Calculated properties

Compound	Case	Method	Remark	Smallest of the three pseudocubic lattice parameters [Å]	Intermediate axis length of the pseudocubic unit cell [Å]	max(a$_{pc}$, b$_{pc}$, c$_{pc}$) [Å]
tetragonal (P42/nmc) ZrO2 with Sn on 6.25% of the cation sites	clamped to the polar phase's (001) plane at 0% biaxial strain, in its own lowest orientation, one quasi-random Zr30Sn2O64 cell	DFT (LDA)	not checked against measurements	5.014	5.027	5.217
vacancy-compensated, anion-doped Pca2₁ HfO$_2$ with N on 3.12% of anion sites and 1.56% of O sites empty	Hf$_{32}$O$_{61}$N$_2$ supercell in its lowest-energy orientation, clamped to the +2% biaxially strained (111) plane of the polar phase	DFT (LDA)	not checked against measurements	5.021	5.043	5.233